| formula | space group | case | functional | result |
|---|---|---|---|---|
| CoZn | P-6m2 | - | PBEsol+DMFT at 600 K with a fixed double counting | magnetic-ion share of the DMFT DOS at the gap edge where that share is smaller (0 if gapless or if a wide band sets the gap) 0.00 % |
| CrCaO3 | Pnma | double counting: following, kelvin: 600 | r2SCAN+DMFT at 600 K | magnetic-ion share of the DMFT DOS at the gap edge where that share is smaller (0 if gapless or if a wide band sets the gap) 0.00 % |
| Nb4Fe3CoSb4 | P-43m | double counting: fixed, bands: pbesol, kelvin: 600 | PBEsol+DMFT at 600 K with a fixed double counting | magnetic-ion share of the DMFT DOS at the gap edge where that share is smaller (0 if gapless or if a wide band sets the gap) 0.00 % |
| Ni13Li11O32 | R32 | double counting: following, bands: r2scan, kelvin: 600 | r2SCAN+DMFT at 600 K | magnetic-ion share of the DMFT DOS at the gap edge where that share is smaller (0 if gapless or if a wide band sets the gap) 0.00 % |
| FeTiSi | Pnma | double counting: fixed, bands: pbesol, kelvin: 600 | PBEsol+DMFT at 600 K with a fixed double counting | magnetic-ion share of the DMFT DOS at the gap edge where that share is smaller (0 if gapless or if a wide band sets the gap) 0.00 % |
| VSrN2 | P4/nmm | u: 3.0, double counting: following, bands: pbesol, kelvin: 600 | PBEsol+DMFT at 600 K with U = 3 eV | magnetic-ion share of the DMFT DOS at the gap edge where that share is smaller (0 if gapless or if a wide band sets the gap) 0.00 % |
| L12-ordered PtFe3 | - | double counting: fixed, bands: r2scan, kelvin: 600 | r2SCAN+DMFT at 600 K with a fixed double counting | magnetic-ion share of the DMFT DOS at the gap edge where that share is smaller (0 if gapless or if a wide band sets the gap) 0.00 %; DMFT average long-lived local moment per Fe atom 1.90 Bohr magnetons |
| Nb6FeO4 | P4/mmm | double counting: following, bands: r2scan, kelvin: 600 | r2SCAN+DMFT at 600 K | magnetic-ion share of the DMFT DOS at the gap edge where that share is smaller (0 if gapless or if a wide band sets the gap) 0.00 % |